Calculated properties

Crystal & Space group & System & Theory & Electron affinity [eV] & measured \\
\hline
rhombohedral SrCa8Sb6 & R-3, #148 & (11-23)-oriented surface, terminated by 3 Ca, with 3 Sb beneath, from the bulk band edges & HSE06 & 1.75 & - \\
monoclinic ordered AgAlTe1.5S0.5 & C2, #5 & (110)-oriented surface, Ag-terminated, with Te beneath, from the bulk band edges & r2SCAN+rVV10 & 3.70 & - \\
orthorhombic NbVO5 & Pnma, #62 & (101)-oriented surface, O-terminated, with 2 O and V beneath, from the bulk band edges & r2SCAN & 7.05 & - \\
monoclinic Na2CuV2O4F6·2H2O & P21/c, #14 & (21-1)-oriented surface, O2F2-terminated, with OFH beneath, from the bulk band edges & HSE06 & 4.30 & - \\
rhombohedral CdGa4Sb4S & R3m, #160 & (11-20)-oriented surface, CdGa4Sb4S-terminated, with CdGa4Sb4S beneath, from the bulk band edges & r2SCAN+rVV10 & 4.27 & - \\
tetragonal bismuth oxyselenide & I4/mmm, #139 & (103)-oriented surface, O-terminated, with Bi beneath, from the bulk band edges & r2SCAN & 4.15 & - \\
monoclinic PbFe2(AsO4)2(OH)2 & C2/m, #12 & (20-1)-oriented surface, terminated by a half layer of PbFe2, with 2 O beneath, from the bulk band edges & HSE06 & 4.75 & - \\
α-magnesium bismuthide & - & (01-11)-oriented surface, Bi-terminated, with Mg beneath, from the bulk band edges & HSE06 & 4.42 & - \\
triclinic Ba2MoO5 & P1, #1 & (001)-oriented surface, O-terminated, with MoO beneath, from the bulk band edges & HSE06 & 3.08 & - \\
BaMgH4 & Cmcm & (100) surface, ending in BaMgH4 over BaMgH4, from the bulk band edges & r2SCAN & 0.74 & - \\
triclinic C9H7BrCuN3O2 & P-1, #2 & (110)-oriented surface, CuH-terminated, with H beneath, from the bulk band edges & r2SCAN+rVV10 & 3.48 & - \\
sulvanite Cu3VS4 & P-43m, #215 & (111)-oriented surface, terminated by 3 Cu, with S beneath, from the bulk band edges & HSE06 & 4.73 & - \\
monoclinic NaMnZr2F11 & C2/m, #12 & (100)-oriented surface, terminated by a half layer of F, with F beneath, from the bulk band edges & HSE06 & 3.02 & - \\
trigonal GaGeO3 & P-31m, #162 & (10-10)-oriented surface, GaO2-terminated, with Ge2O2 beneath, from the bulk band edges & r2SCAN & 3.95 & - \\
B2 barium selenide & - & (111)-oriented surface, terminated by a half layer of Se, with Ba beneath, from the bulk band edges & r2SCAN+rVV10 & 2.89 & BaSe (cubic, Fm-3m): electron affinity = 0.95 eV (298 K) \\
rhombohedral calcium zirconate & R-3, #148 & (01-12)-oriented surface, O-terminated, with O and Ca beneath, from the bulk band edges & r2SCAN & 0.45 & - \\